a-Si3N4 with an areal density of 4.3 per nm² for NH2 and 4.3 per nm² for NH, inhibitor layer of benzenethiol (bound by PhSH + NH2* → C6H5S* + NH3), 1.16 nm² supercell, coverage of 0.9 molecules/nm² | r2SCAN+rVV10 (remark: one patch of a glass that a learned potential made; the slab has a lower form; this layer may not form) | mean d_S-Si at the adsorbate-surface interface 2.19 Å | mean qB of the largest adsorbed fragment of each molecule -0.74 e | μ_cell(inhibited) − μ_cell(uninhibited), positive for the positive end outward -0.22 e Å